- TaMo2N3 (P-31m), (10-10) surface, 8.6 Å film: HSEsol computed E_gap 0.0 eV
- ordered W₀.₅Mo₀.₅S₁.₅Se₀.₅, 2D sheet: PBE0@PBE computed E_gap 2.9 eV
- rhombohedral Al₇P₄Sb₃ (R3): revTPSS computed E_gap 1.3 eV
- Zr5In3 (Fmmm), (110) surface, 7.6 Å film: HSE06 computed E_gap 0.0 eV
- rhombohedral Pt₆Ba₂SiAs (R3̄m): HSE06 computed E_gap 0.0 eV
- (110)-oriented tetragonal Sn₂Pb₃S₃Se₂ surface (I4mm), 11.8 Å slab: r2SCAN computed E_gap 1.5 eV
- (110)-oriented orthorhombic In₄ZnCa surface (Cmcm), 4.3 Å slab: HISS computed E_gap 0.0 eV
- (112̄0)-oriented rhombohedral ordered Cd₀.₄Hg₀.₂Zn₀.₄Se surface (R3m), 4.2 Å slab: HSE06 computed E_gap 2.7 eV
- (110)-oriented cubic NaO₃Cl surface, 9.3 Å slab: HSE06 computed E_gap 6.6 eV
- tetragonal VP (vanadium phosphide) (I4₁md): HSEsol computed E_gap 0.0 eV
- orthorhombic Au₂Sr₂Ge₃ (Cmcm): mBEEF computed E_gap 0.0 eV
- RhNi4 (I4/mmm), (110) surface, 5.4 Å film: HSE12s computed E_gap 0.0 eV